## AlSCl (P21/m), neutral S-on-Cl antisite, 48-atom cell
RS-DDH results
calculated energy separation between the highest filled and lowest empty states: 3.207 eV
net μ_spin per cell: 1 μB
maximum site-projected spin moment: 0.561 μB

## enargite-type Cu3PSe4
WC results
calculated energy separation between the highest filled and lowest empty states: 0.053 eV

## Ga8P7As (P3m1), V_Ga× center (site 2 of 8), 48-atom simulation cell
r2SCAN results
calculated energy separation between the highest filled and lowest empty states: 0.000 eV

## H2CuSe2O6 (P21/c), Al substituting for Cu, 1 in 4
HSE06 results
remark: not the ground state
calculated energy separation between the highest filled and lowest empty states: 0.032 eV
net μ_spin per cell: 2 μB
maximum site-projected spin moment: 0.618 μB

## lithium copper indium selenide LiCuIn2Se4 (I-42m), Sn_In center, 1 out of 8
PBEsol results
calculated energy separation between the highest filled and lowest empty states: 0.000 eV

## Zn4Ge4SiAs7 (P1), closely spaced dopants
PBEsol results
calculated energy separation between the highest filled and lowest empty states: 0.000 eV

## AuPO4 (C2/c), Se_O center (site 2 of 2), with 6.25% selenium
HSE06 results
calculated energy separation between the highest filled and lowest empty states: 2.345 eV

## glaserite-type K3YbV2O8
mTASK results
remark: 4f levels left out
calculated energy separation between the highest filled and lowest empty states: 4.372 eV